{"formula": "K6Ag2IBr3", "sg": "C2", "xc": "r2SCAN+D4", "average electron effective mass [mₑ]": 0.80}
{"formula": "cubic aluminum orthoniobate (AlNbO4)", "sg": "F-43m", "xc": "GGA-PBEsol", "average electron effective mass [mₑ]": 2.30}
{"formula": "BaTiP2O8", "sg": "P-3m1", "xc": "GGA-PBEsol", "average electron effective mass [mₑ]": 1.11}
{"formula": "SnSi5C6", "sg": "P3m1", "xc": "mTASK", "average electron effective mass [mₑ]": 0.46}